W2MoSi6 [C222], tantalum substituting for tungsten, on 1 of 8 sublattice sites
functional: DFT (PBEsol)
theoretical ε(lowest unoccupied) − ε(highest occupied): 0.000 eV